DFT results

| Crystal | Case | Functional | Remark | Result |
|---|---|---|---|---|
| SiO$_{2}$(101) (α-cristobalite, single SiOH: 4.9 nm⁻²) | Xe atom (in FXe; bonded to F, and to O of the surface) of reacted XeF2 (split into FHOXe (with OH from the slab, with no bond to the surface) and F (on Si)), coverage 0.61 per nm² | HSE06 ΔSCF on r2SCAN+rVV10 geometries | its lab check passed, but had no case like this; other products may be lower; less sure, as electrons probably drifted into a level that the hole pulls down | xenon 3d5/2 ionisation energy referred to the adsorbate-free surface's vacuum level after calibration against a single measured line 678.31 eV |
| In-Ga-O in the amorphous phase (In:Ga at. ratio 1:2) | Ga atom (with a share of the trapped electrons; neighbours O at 1.90, 1.92 and 1.94 Å; nearest metal Ga at 2.42 Å; 1.83 Å from the defect) at an O vacancy (charge 0; the missing O was bonded to 4 Ga; nearest metals Ga at 1.8 Å, Ga at 2.1 Å, Ga at 2.3 Å, Ga at 2.3 Å and Ga at 3.2 Å) | HSE06 on r2SCAN geometries | such values missed their lab check; a learned potential made the glass | ⁷¹Ga C_Q -28.0 MHz; asymmetry η$_{Q}$ of the quadrupole coupling tensor 0.24 |
| ferroelectric orthorhombic hafnia | Zr$_{\mathrm{i}}$ migration, path: the lowest for long-range travel along one line, charge +4 | PBEsol | depends on the cell's size; a rival form or path lies close; not checked against measurements | lowest principal value of the migration dipole tensor, P$_{saddle}$ − ⟨P$_{ground}$⟩ with the ground state averaged over its orientations (positive when it dilates the lattice) -11.2 eV; middle eigenvalue of ΔP = P$_{saddle}$ − ⟨P$_{ground}$ state⟩, with ⟨ ⟩ the average over orientations (positive for lattice expansion) -3.6 eV; ΔP$_{max}$, largest principal elastic dipole of the transition state after subtracting the orientation-averaged ground-state dipole (positive for dilatation of the crystal) 11.1 eV |
| Mo(NH$_{3}$)(CO)$_{3}$* dissociation to Mo(NH$_{2}$)(CO)$_{3}$* and H* on the Mo/N termination of β-Mo$_{2}$N(001) | - | RPBE//rev-vdW-DF2 | this method puts whole depositions too far uphill | reaction energy with each species adsorbed separately -0.23 eV |
| gaseous Au(CNMe) | name: (methyl isocyanide)gold | binary-encounter-Bethe (BEB) theory on Hartree-Fock orbitals with an ωB97M-V threshold | not checked against measurements; Hartree-Fock's electronic state may differ from DFT's | peak electron-impact total ionization cross section (TICS) 12.4 Å²; peak position of the electron-impact ionization cross section 75 eV |
| gas-phase electron-impact dissociative ionization Si(SiH$_{3}$)Cl$_{3}$ + e⁻ → SiH$_{3}$⁺ + SiCl$_{3}$ + 2e⁻ | - | PBE0-D3(BJ)//ωB97X-D3(BJ) | not checked against measurements | E$_{th}$ (thermochemical, 0 K) 11.42 eV |
| clean tungsten (110) surface | reaction Hf(MeCp)2Me(OMe) → Hf(MeCp)2(OMe)* + Me* (Hf(MeCp)2Me(OMe) = methoxo(methyl)bis(methylcyclopentadienyl)hafnium) at a full inhibitor layer of bis(dimethylamino)dimethylsilane (bound by SiMe2(NMe2)2 → SiC4H12N* + C2H6N*; 1.3 per nm²), 1.48 nm² cell | optB88-vdW//r2SCAN+rVV10 | not checked against measurements; a product has no bond to the surface, and might desorb; the inhibitors move aside, over an unknown barrier | E(adsorbed products) − E(separated reactants) 0.52 eV |
| Mg at the coincidence interface of Cu(111) with Ta-terminated trigonal Ta2N(0001) | one solute atom per 0.72 nm², matched at 13:9 surface cells, rotated by 13.9°, Ta2N strained by -1.2% and -1.2% | r2SCAN | this method missed its lab check; an idealized interface, with no sites tried inside the Ta2N; the conductor would break within itself first | Rice-Wang change in work of separation per solute atom, solute on the Ta$_{2}$N fracture surface (negative if embrittling) -0.33 eV; ΔW$_{sep}$ (solute on the Ta$_{2}$N fracture surface) -0.07 J/m^2 |
| gaseous VO(NH2)3⁻ | doublet, anion of: triamidooxovanadium | ωB97X-D3(BJ) | - | zero-point vibrational energy (ZPVE) 2.087 eV |
| gas-phase reaction [CaEt2]2 → 2 CaEt2 | - | a collision-limit estimate on r2SCAN-D4//PBE0-D3(BJ) | not checked against measurements | log10(k∞,max/s⁻¹) at 200 °C -6.9; log10(k∞,max/s⁻¹) at 300 °C -2.3; log10(k∞,max/s⁻¹) at 400 °C 0.9 |
| the reaction cyclo[C(C(C)(CH3))CHCHC(CH2)CHCH]* + O* → cyclo[C(C(C)(CH2))CHCHC(CH2)CHCH]* + OH* on Ru(0001) | - | RPBE//rev-vdW-DF2 | not checked against measurements | reaction energy with each species adsorbed separately 0.91 eV |
| reaction Rh(CH2CHCHCH2)Cp(g) + 18 N2O(g) → Rh(s) + 9 CO2(g) + 11/2 H2(g) + 18 N2(g) | - | ωB97M-V with measured sublimation enthalpies | this method missed its lab check | heat of reaction at 298 K (ΔH) -55.46 eV |
| clean cobalt (0001) surface | HfCl4 adsorbed on a full inhibitor layer of 3-hexyne (bound by hexyne → C6H9* + ½ H2; 3.4 per nm²), less one molecule per cell,, 1.47 nm² cell, gas at 10 Pa | transition-state theory on rev-vdW-DF2//r2SCAN+rVV10 | not checked against measurements; with estimated vibrations | log10 of the equilibrium fractional coverage by the intact molecule at 250 °C, ignoring reactions -8.1 |
| β-Si$_{3}$N$_{4}$(0001) with NH$_{2}$ and NH coverages of 6.0 and 6.0 nm⁻² | etch step (*N)2(*NH)Zr(NH2) + HF(g) → (*N)2(*NH)ZrF + NH3(g) (HF replacing NH2; Zr in place of the reacting Si atom; the site also has a dative bond to *NH), 1.50 nm² cell | transition-state theory on RPBE//r2SCAN+rVV10 | r2SCAN+rVV10 missed its lab check on barriers; a barrierless path may exist; a higher saddle may lie on the way; the products lie above the transition state; the saddle covers only a later part of the step; the saddle may be that of another motion | log10 rate constant for passage from the start of the path through the transition state (s⁻¹, T = 25 °C) 9.9; log10 rate constant for passage from the start of the path through the transition state (s⁻¹, T = 250 °C) 11.2; log10 rate constant for passage from the start of the path through the transition state (s⁻¹, T = 600 °C) 11.8 |
| wurtzite AlN with Ga on 12.5% of the cation sites and Y on 12.5% of the cation sites | stress-free, one quasi-random Al36Ga6Y6N48 cell | r2SCAN+rVV10 | - | longitudinal bulk acoustic wave velocity along the c axis, open circuit 9.17 km s⁻¹ |
| freestanding (010)-oriented antipolar Pbca Hf$_{0.5}$Zr$_{0.5}$O$_{2}$ thin film with a thickness of 6 cation layers | indexed on a 10.0 × 5.2 × 5.1 Å cell, Hf and Zr in alternate planes, with 2 H2O taken up on each face per 51 Å² cell | r2SCAN+rVV10 | not checked against measurements | surface stress σ$_{s}$ parallel to the 5.06 Å side of the cell (+ tensile, − compressive) -0.65 N/m; transverse surface stress (90° to the 5.06 Å cell axis, tensile > 0) -1.30 N/m; magnitude of the shear component of the surface stress along the 5.06 Å axis 0.15 N/m |